Simulation summary

We ran PBE+D3(BJ) on a neutral O vacancy defect (Vac_O) (site 6 of 6) in SnSiGeO₆ (P1) (27-atom cell, μi = μi(pure element)) (remark: doubtful: it includes the strain energy of another functional's geometry) and found that its ΔEf is 3.56 eV.

When neutral Pt on the Se site (Pt_Se) (next to 2 Pt and 1 Sn) in SnPtS₂Se₂ (Pm) (24-atom cell, μi = μi(pure element)) is calculated with DFT-LDA (remark: doubtful: it includes the strain energy of another functional's geometry), the ΔEf is 1.80 eV.

We ran r2SCAN meta-GGA on a neutral Li vacancy (next to 1 As, 4 Li and 3 Sb) in Li6SbAs (R-3m) (32-atom cell, from the pure elements) (remark: doubtful: it includes the strain energy of another functional's geometry) and found that its ΔEf is 0.95 eV.

We ran GGA-PBE on a neutral Re interstitial (Reᵢ) in Re₇B₃ (P6₃mc) (B-rich limit, 40-atom supercell) (remark: doubtful: it includes the strain energy of another functional's geometry) and found that its ΔEf is 8.46 eV.

When Ni (fcc, Fm-3m) is measured, the vacancy formation energy is 1.78 eV. We ran PET-OMat-S (machine-learned potential) on a neutral monovacancy (Vac_Ni) in Ni (nickel) (R-3m) (referenced to the elemental phases, 27 atoms per supercell, biaxial ε∥ = +1.6% in (111)) and found that its ΔEf is 1.68 eV.

We ran GGA-PBEsol on a neutral Mn vacancy defect (Vac_Mn) in MnNiF₄ (Cmmm) (24-atom cell, μi = μi(pure element)) (remark: doubtful) and found that its ΔEf is 2.60 eV.

When neutral H in an interstitial position (Hᵢ) in β-germanium nitride (Ge-rich limit, 28-atom supercell) is calculated with SevenNet-l3i5 (machine-learned potential), the ΔEf is 0.71 eV.

When a neutral Ge vacancy defect (Vac_Ge) (site 1 of 2) in Si₃Ge₂Sn (P3m1) (24-atom cell, μi = μi(pure element)) is calculated with GGA-PBEsol, the ΔEf is 2.31 eV.

When neutral Al on the In site (Al_In) in InGaAlAs₃ (P3m1) (24-atom cell, μi = μi(pure element)) is calculated with RPBE (remark: doubtful: it includes the strain energy of another functional's geometry), the ΔEf is -0.69 eV.

When a neutral Na vacancy in alpha-NaFeO2-type NaInO2 (R-3m) (under +2.4% of biaxial strain in the (0001) plane (on the ordered crystal's own axes), 28-atom cell, from the pure elements) is calculated with PBE+D4 (remark: doubtful: it includes the strain energy of another functional's geometry), the ΔEf is 4.17 eV.

When neutral Fe on the Bi site (Fe_Bi) (site 2 of 2) in ScBi₂FeO₆ (R3) (30-atom cell, μi = μi(pure element)) is calculated with GGA-PBEsol (remark: not the ground state), the ΔEf is 1.67 eV.

We ran PET-OMat-S+D3(BJ) (machine-learned potential) on a neutral P vacancy defect (Vac_P) in Al₂GaB₃N₃P₃ (P31m) (36-atom cell, μi = μi(pure element)) and found that its ΔEf is 5.76 eV.

When neutral As on the In site (As_In) in ordered In₀.₅Ga₀.₅As₀.₅Sb₀.₅ (R3m) (28-atom cell, μi = μi(pure element)) is calculated with SevenNet-l3i5 (machine-learned potential), the ΔEf is 1.09 eV.

We ran PET-OMat-S (machine-learned potential) on a neutral Al vacancy (site 2 of 3) in GaAl3O6 (R3) (40-atom cell, from the pure elements) and found that its ΔEf is 11.66 eV.

When a neutral Hf vacancy defect (Vac_Hf) in Ti₂HfCN₂ (P3m1) (24-atom cell, μi = μi(pure element)) is calculated with PET-OMAD-S (machine-learned potential), the ΔEf is 5.45 eV.

When a neutral Pb interstitial (Pbᵢ) in BaPbSSe (R3m) (28-atom cell, μi = μi(pure element)) is calculated with PW91 (remark: doubtful: it includes the strain energy of another functional's geometry), the ΔEf is 2.35 eV.

We ran MACE-MPA-0 (machine-learned potential) on a neutral Te vacancy defect (Vac_Te) (next to 1 Pt and 2 Sn) in SnPtTe₄ (P2/m) (24-atom cell, μi = μi(pure element)) and found that its ΔEf is 0.77 eV.

We ran GGA-PBE on a neutral In interstitial in AgInSeTe (I212121) (32-atom cell, from the pure elements) (remark: doubtful) and found that its ΔEf is 1.18 eV.

We ran GGA-PBEsol on a neutral C vacancy defect (Vac_C) in ordered Sn₀.₇₅Si₀.₂₅C (P-43m) (32-atom cell, μi = μi(pure element)) and found that its ΔEf is 1.50 eV.

We ran r2SCAN meta-GGA on a neutral Ag interstitial (Agᵢ) in Ag₃AsS₄ (silver thioarsenate) (P-43m) (32-atom cell, μi = μi(pure element)) and found that its ΔEf is 0.77 eV.

We ran r2SCAN meta-GGA on a neutral O vacancy defect (Vac_O) in RuO₂ (ruthenium dioxide) (Pa-3) (O-rich limit, 24-atom supercell) (remark: doubtful: it includes the strain energy of another functional's geometry) and found that its ΔEf is 3.96 eV.

We ran GGA-PBEsol on neutral Al on the Ni site (Al_Ni) in Ni₄Al₃Sn (Im-3m) (32-atom cell, μi = μi(pure element)) (remark: doubtful) and found that its ΔEf is 2.02 eV.

When a neutral Al vacancy defect (Vac_Al) in RuAl₂ (P4/mmm) (Ru-rich limit, 24-atom supercell) is calculated with GGA-PBEsol, the ΔEf is 2.37 eV.

When a neutral Al-on-Sc antisite in YScAl2N4 (P2/m) (32-atom cell, from the pure elements) is calculated with GGA-PBEsol, the ΔEf is 1.97 eV.

Experimentally, Ir (Fm-3m) has a vacancy formation energy of 1.97 eV. We ran r2SCAN meta-GGA on a neutral Ir vacancy in fcc Ir (Fm-3m) (36-atom cell, from the pure elements) and found that its ΔEf is 1.64 eV.

When a neutral O vacancy (next to 1 Ga and 2 Ge) in α-Ga4GeO8 (C2/m) (26-atom cell, from the pure elements) is calculated with PBE+D3 (remark: doubtful: it includes the strain energy of another functional's geometry), the ΔEf is 3.93 eV.

When neutral Cu in an interstitial position (Cuᵢ) in ordered In₂.₅Al₀.₅NSb₂ (Pm) (24-atom cell, μi = μi(pure element)) is calculated with GGA-PBE, the ΔEf is 0.57 eV.

When a neutral Sb-on-In antisite (next to 1 As, 1 P and 2 Sb) in In4PAs2Sb (Pm) (32-atom cell, from the pure elements) is calculated with MACE-MPA-0 (machine-learned potential), the ΔEf is 1.09 eV.

When neutral Li in an interstitial position (Liᵢ) in WSTe (P-3m1) (-2.25% biaxial strain in the (0001) plane of the ordered structure, 24-atom supercell, referenced to the pure elements) is calculated with PBE+D3(BJ), the ΔEf is -1.06 eV.

We ran DFT-LDA on neutral Li in an interstitial position (Liᵢ) in ordered AlSb₀.₂₅P₀.₂₅As₀.₅ (Pm) (32-atom cell, μi = μi(pure element)) (remark: doubtful: it includes the strain energy of another functional's geometry) and found that its ΔEf is 0.05 eV.

We ran PET-OMat-S (machine-learned potential) on a neutral C vacancy defect (Vac_C) (site 4 of 4) in ordered Ge₁.₂₅Si₀.₇₅C (Pm) (24-atom cell, μi = μi(pure element)) and found that its ΔEf is -0.53 eV.

We ran DFT-LDA on a neutral Si-on-Ge antisite (site 2 of 4) in GeSi2 (P3m1) (36-atom cell, Si-rich) and found that its ΔEf is 0.02 eV.